Simulation summary

RbF3 [P212121] by r2SCAN -> calculated energy gap 2.85 eV
Ag17Cu23 [P1], (01-1) face by r2SCAN -> E_surf 1.22 J m-2
Mn2ScSiC [Cmcm] by r²SCAN+DMFT at 600 K with a fixed double counting -> relative change in resistivity for a tenfold reduction in the assumed scattering rate 29 %, paramagnetic DMFT electronic thermal conductivity at 600 K 9.9 W/m-K
Ca3SbP [Pm-3m] by HSE06 -> calculated energy gap 1.22 eV
TiAl3-type Ga3Ta by G0W0 from r²SCAN -> hot-electron lifetime at 2 eV (G0W0) 10.9 fs, inelastic mean free path of electrons at 2 eV from one-shot GW 5.3 nm, inelastic mean free path of electrons at 5 eV from one-shot GW 1.8 nm, G0W0 quasiparticle lifetime of holes 2 eV below the Fermi level 13.9 fs, hole IMFP at 2 eV (G0W0) 7.9 nm
CrDy3O6 [R-3] by HSE06 -> maximum phonon frequency ω_max at Γ (HSE06, no NAC) 644 cm^-1, IR intensity of the strongest mode (HSE06) 1660 km/mol per formula unit, volume-normalized sum of all IR mode intensities calculated with HSE06 58.01 km/mol per Å³, fraction of the total IR intensity in the strongest line (HSE06) 21 %
In3Ag3Mg [R-3], (01-12) face by r2SCAN -> E_vac − EF 3.91 eV
ZrV3O9 [Cc] by Meep, on r²SCAN+U with the gap of HSE06 -> WGP extinction ratio at 248 nm 19.4 dB, WGP transmittance at 248 nm 53 %